Q: What does r²SCAN-D4//ωB97X-D3(BJ) give for gaseous WF(OH) (name: fluoro(hydroxo)tungsten) (remark: not checked against measurements; a ground state's spin is unsure)?
A: The vertical ionization potential is 7.30 eV, the adiabatic ionisation energy is 7.24 eV, the vertical EA is 0.79 eV and the AEA is 0.84 eV.

Task: estimate the harmonic transition-state theory on RPBE//rev-vdW-DF2 result for the reaction COH* → CO* + H* on N/Ti-terminated TiN(100).
Answer: log10 of the forward rate constant in s⁻¹ at 200 °C 3.8, log10 of the forward rate constant in s⁻¹ at 300 °C 5.3, log10 of the forward rate constant in s⁻¹ at 400 °C 6.3 and log₁₀(k_−1/s⁻¹), reverse step, per site with θ = 1 for each reacting adsorbate, T = 300 °C -6.2

Task: estimate the HSE06 ΔSCF on r²SCAN geometries result for Hf on In's site next to interstitial O in bixbyite In2O3 (space group Ia-3) (charge -1, on the In site with 6 O at 2.13 to 2.23 Å, atom: O with 1 Hf at 2.02 Å, 3 In at 2.14 to 2.38 Å and 4 O at 2.46 to 2.58 Å, part of the defect) (remark: such values missed their lab check).
Answer: O 1s XPS chemical shift relative to the defect-free host -1.47 eV

Task: estimate the harmonic transition-state theory on rev-vdW-DF2 result for the reaction CHOH* → CH* + OH* on W(110) (remark: this method missed its lab check on barriers).
Answer: log10 of the forward rate constant in s⁻¹ at 200 °C 12.8, log10 of the forward rate constant in s⁻¹ at 300 °C 12.9, log10 of the forward rate constant in s⁻¹ at 400 °C 13.0 and log₁₀(k_−1/s⁻¹), reverse step, per site with θ = 1 for each reacting adsorbate, T = 300 °C -6.7

Task: estimate the DFT-r2SCAN result for an O atom (bonded to 1 In, 1 Ga and 1 Zn; 2.57 Å from the defect) at interstitial H (charge -1; as H on metal; nearest metals Ga at 1.7 Å, Zn at 2.0 Å, Zn at 2.4 Å, Zn at 2.8 Å and Zn at 3.2 Å) in amorphous In-Ga-Zn oxide (In:Ga:Zn = 2:1:3) (remark: not checked against measurements; a learned potential made the glass; usually not the lowest form at this charge; without the cell's charged background, about 0.2 eV higher per unit of positive charge; with the core hole its sign may differ).
Answer: initial-state ΔBE(O 1s) vs. the O mean in the defect-free film -0.61 eV and O 1s binding energy shift in the initial-state approximation, relative to the same atom without the defect -0.36 eV

Q: What does r²SCAN+rVV10 give for the reaction N-H* + HfCp(NMe2)3 → N-Hf(C5H5)(NMe2)2* + HNMe2 (first ligand exchange) on β-phase Si3N4(0001) with surface group densities of 6.0 nm⁻² (NH2) and 6.0 nm⁻² (NH) (lateral cell area of 1.50 nm²) (remark: this method missed its lab check on barriers; includes a rearrangement after desorption)?
A: The overall activation energy, largest rise from any state to a later one, with desorption included is 1.17 eV.

Task: estimate the HSE06 on r²SCAN+rVV10 geometries result for tetragonal (P42/nmc) Hf0.5Zr0.5O2:Zn with Zn at a cation-site fraction of 3.12% and compensating V_O at an O-site fraction of 1.56% (in-plane lattice fixed to the polar phase's (111) plane at 0% biaxial strain, most stable orientation of this phase, one Zr16Hf15ZnO63 special quasirandom structure) (remark: not checked against measurements).
Answer: calculated band gap Eg (counting any defect levels) 5.7 eV

Task: estimate the HSE06 on r²SCAN geometries result for 4H-SiC (P63mc) with Al on 2.08% of the Si sites (1.0×10²¹ cm⁻³) (periodic array of neutral dopants, site beside 4 C (hexagonal), at the undoped r2SCAN lattice, site symmetry 3m, no spin-orbit coupling) (remark: this method missed its lab check; another form is close in energy, and other methods may prefer it).
Answer: calculated change in Eg on adding as many holes to the undoped host in jellium -0.030 eV, optical effective mass for the same hole doping modelled by a uniform neutralising background instead of dopants 0.986 m₀ and bare plasma frequency ωp of the pristine host at equal hole density in a uniform neutralising background 1.19 eV

Task: estimate the CCSD(T)//PBE0-D3(BJ) result for the gas-phase reaction Cd(OiPr)2 → Cd(OH)(OiPr) + propene (remark: not checked against measurements).
Answer: molar enthalpy of reaction, Δ_rH_m, at 298 K 59.7 kJ/mol

Task: estimate the scalar-relativistic r²SCAN result for an isolated pair of neutral N and Rh atoms (lowest electronic state found, classical scattering by the repulsive part of the potential, N striking Rh at rest, by laboratory energy) (remark: not checked against measurements).
Answer: nuclear stopping cross section per target atom at a projectile energy of 114 eV 56.6 eV Å², nuclear stopping cross section per target atom at a projectile energy of 341 eV 107 eV Å², nuclear stopping cross section per target atom at a projectile energy of 1136 eV 182 eV Å² and nuclear stopping cross section per target atom at a projectile energy of 3408 eV 245 eV Å²

Q: What does detailed balance with unit sticking on optB88-vdW//rev-vdW-DF2 give for adsorbed NO on Si-terminated tetragonal WSi2(112) (remark: the same calculation in rev-vdW-DF2 missed its lab check on binding energies; the surface itself rearranges)?
A: The log10 of the desorption rate constant in s⁻¹ at 200 °C is -11.0, the log10 of the desorption rate constant in s⁻¹ at 300 °C is -6.1 and the log10 of the desorption rate constant in s⁻¹ at 400 °C is -2.7.

Task: estimate the transition-state theory on RPBE//r²SCAN+rVV10 result for the etch step (*Ge)SiHF2 + H2O(g) → *GeH + SiHF2(OH)(g) (H2O breaking the last Si-Ge back bond) on Ge(111), with one H on each top Ge atom (1.25 nm² cell) (remark: r2SCAN+rVV10 missed its lab check on barriers).
Answer: log₁₀ of the barrier-crossing rate (s⁻¹ per free site) from the gas phase at 25 °C and 1 Torr -18.6, log₁₀ of the barrier-crossing rate (s⁻¹ per free site) from the gas phase at 250 °C and 1 Torr -9.9 and log₁₀ of the barrier-crossing rate (s⁻¹ per free site) from the gas phase at 600 °C and 1 Torr -5.2